Computed values

CZr (Fm-3m, #225), Mn incorporated on the C sublattice
functional: RPBE on r2SCAN geometries
remark: not checked against measurements
defect formation energy of dissolved Mn, carbon chemical potential from diamond, Mn from its bulk: 5.57 eV

vitreous CaMgSi2O6, one H2 molecule, lowest-energy interstitial site of one cell, centre 2.62 Å from the nearest pristine host atom, shortest contact with the host H···O 2.38 Å
functional: PBE0-D3(BJ) on r2SCAN+rVV10 geometries
remark: not checked against measurements; a learned potential made the glass
solution energy (relative to the free gas, negative if bound): -0.11 eV